First-principles data

wurtzite cadmium sulfide (space group P6<sub>3</sub>mc), +2% biaxial strain in the (0001) plane by DFT-LDA → lowest optical phonon at the zone centre (negative if imaginary) 41.71 cm⁻¹
CdTiCl<sub>6</sub>, two-dimensional (2D) nanosheet by GGA-PBEsol → lowest optical phonon at the zone centre (negative if imaginary) 35.10 cm⁻¹